Calculated properties

gaseous Ge(OH)(OiPr), name: hydroxo(isopropoxo)germanium by ωB97X-D3(BJ) → zero-point energy 3.058 eV
gaseous MoBr4, name: molybdenum tetrabromide by ωB97X-D3(BJ) → zero-point energy 0.099 eV, lowest harmonic wavenumber 61 cm-1, highest harmonic wavenumber 341 cm-1
gaseous GeH2F2, name: difluorogermane by ωB97X-D3(BJ) → zero-point energy 0.566 eV, lowest harmonic wavenumber 241 cm-1, highest harmonic wavenumber 2257 cm-1
gaseous SrCl2⁻, doublet, anion of: strontium dichloride by ωB97X-D3(BJ) → zero-point energy 0.036 eV
gaseous Cr(CO)5⁺, doublet, cation of: pentacarbonylchromium by ωB97X-D3(BJ) (remark: a ground state's spin is unsure) → zero-point energy 1.103 eV
gaseous Co(CO)2, name: dicarbonylcobalt by ωB97X-D3(BJ) → zero-point energy 0.414 eV, lowest harmonic wavenumber 48 cm-1, highest harmonic wavenumber 2212 cm-1
gaseous HfCp2(OH)⁻, singlet, anion of: bis(cyclopentadienyl)(hydroxo)hafnium by ωB97X-D3(BJ) (remark: more diffuse functions might bind the anion more; the ion is at best metastable) → zero-point energy 4.853 eV
gaseous Cr(CO)4⁻, doublet, anion of: tetracarbonylchromium by ωB97X-D3(BJ) → zero-point energy 0.887 eV